orthorhombic YFeO3 in Pnma, (100) surface, 11.1 Å film
functional: HSE06
remark: doubtful: it includes the strain energy of another functional's geometry
surface energy per unit area: 0.66 J/m^2

MgTiCu4In2 in P4/mmm, neutral In-on-Cu antisite, 32-atom cell
functional: r2SCAN
near-Fermi-level density of states (DOS, window half-width ≈ 0.4 eV): 0.324 states/eV per atom

Sc5ZrRh4 in P4/mmm, Y substituting for Sc (site 1 of 3), 1 in 20
functional: GAM
near-Fermi-level density of states (DOS, window half-width ≈ 0.4 eV): 0.711 states/eV per atom

ScAsTe in P4/nmm, tetragonal, Si$_{\mathrm{As}}$ center, 1 in every 8 substituted
functional: HSE06
near-Fermi-level density of states (DOS, window half-width ≈ 0.4 eV): 0.247 states/eV per atom

SiBiTe$_{3}$, Si$_{\mathrm{Bi}}^{×}$ center in a sheet, periodic cell with 30 atoms
functional: r2SCAN
vacuum work function: 4.99 eV

PtTiNb2S8 in P3m1, neutral O interstitial, 36-atom cell
functional: rVV10
near-Fermi-level density of states (DOS, window half-width ≈ 0.4 eV): 0.391 states/eV per atom

TlTaF$_{6}$ in Fm$\bar{3}$m, cubic, Zr$_{\mathrm{Ta}}$ center, 1 in every 4 substituted
functional: PBEsol
remark: doubtful
total spin magnetic moment of the cell: 0.408 μB
largest local magnetic moment (spin contribution): 0.079 μB

Ta$_{3}$Pd in Pm$\bar{3}$n, cubic, Zn$_{\mathrm{Pd}}$ center, 1 in every 8 substituted
functional: r2SCAN
length of lattice vector a: 5.161 Å
mean distance between the dopant and its 12 nearest neighbours: 2.851 Å
ΔV/V (per-atom volumes): -0.211 %

CdZn$_{7}$Te$_{8}$ in Cm, monoclinic, In$_{\mathrm{Zn}}$ center (site 6 of 7), 1 in every 21 substituted
functional: r2SCAN
length of lattice vector a: 7.599 Å
lattice parameter b: 4.387 Å
lattice parameter c: 28.78 Å
mean distance between the dopant and its 4 nearest neighbours: 2.898 Å
ΔV/V (per-atom volumes): 1.753 %

(110)-oriented SrCaMgAsSb surface in Cmc2$_{1}$, orthorhombic, slab thickness = 8.7 Å
functional: r2SCAN
calculated electronic band gap: 1.11 eV

SnTe2 in R-3m, sheet, 2 layers
functional: SCAN+rVV10
near-Fermi-level density of states (DOS, window half-width ≈ 0.2 eV): 0.435 states/eV per atom

WAu in Pm$\bar{3}$m, cubic
functional: r2SCAN
calculated electronic band gap: 0.00 eV

monoclinic BaIrO3 in C2/m, Co substituting for Ir (site 2 of 4), 1 in 6
functional: r2SCAN+rVV10
remark: doubtful: it includes the strain energy of another functional's geometry
substitution energy: -1.68 eV

La$_{3}$Rh$_{7}$Au$_{2}$ in C2/m, monoclinic, v$_{\mathrm{Rh}}^{×}$ center (7-fold site), periodic cell with 36 atoms
functional: r2SCAN+D3(BJ)
near-Fermi-level density of states (DOS, window half-width ≈ 0.4 eV): 0.671 states/eV per atom

ZnInGaSe$_{3}$Te in P1, triclinic, Zn$_{\mathrm{i}}^{×}$ center, periodic cell with 35 atoms
functional: PBEsol
calculated maximum gap around the Fermi energy: 0.888 eV
calculated ε(lowest unoccupied) − ε(highest occupied): 0.000 eV

Li2MgIn in Fm-3m, (110) surface, 11.7 Å film
functional: r2SCAN+SOC
remark: doubtful
near-Fermi-level density of states (DOS, window half-width ≈ 0.2 eV): 0.338 states/eV per atom